DFT results

PET-OMAD-S (machine-learned potential) gives Ti6AlPb in P-6m2 a formation enthalpy of -0.19 eV/atom. r²SCAN gives NaBiPb2O6 in C2/m an atomic volume of 16.6 Å³/atom. PBEsol+DMFT predicts that CuMnPt6 in I4/mmm, tetragonal has a max. long-lived d moment (PM state) of 3.893 μ_B and a largest instantaneous d-electron local moment of 4.009 μ_B. r²SCAN gives CoRh3S4Sb4 in R3, rhombohedral a formation enthalpy of -0.60 eV/atom. r²SCAN gives CuLa3Se7Sn in P6_3, hexagonal (ε_biax = +2% in the (0001) plane) a theoretical direct gap Eg,dir of 1.761 eV. rev-vdW-DF2 gives Pb4S3Se in Pmm2 an atomic volume of 26.8 Å³/atom. PBEsol gives CaGaPbPt2 in P4/nmm, tetragonal (ε_biax = -2.4% in the (001) plane) an atomic volume of 20.3 Å³/atom. PET-OMat-S (machine-learned potential) predicts that Cu9Ni3PtZn2 in Cm, monoclinic has a lowest ω_opt(Γ) (< 0 if imaginary) of 58.86 1/cm. HSE06 gives Hg2Pb2S5Sn in R3m, rhombohedral (remark: doubtful: it includes the strain energy of another functional's geometry) a formation enthalpy of -0.28 eV/atom. rev-vdW-DF2 gives GeS3Sn in P-31m, trigonal (lattice fixed to that of SnGeSe3) an electronic density of states near the Fermi level (within about 0.2 eV) of 0.611 states/eV per atom. PBEsol gives HgSeTe4Zn4 in P1, triclinic (ε_biax = +1.6% in the (001) plane) an atomic volume of 28.4 Å³/atom. r²SCAN predicts that RuCo2Ni2Si10 in R3m has an atomic volume of 13.1 Å³/atom.